Q: What does optB86b-vdW give for Nb3Mo13 [Amm2]?
A: The average DOS within approximately ±0.4 eV of the Fermi level is 0.573 states/eV per atom.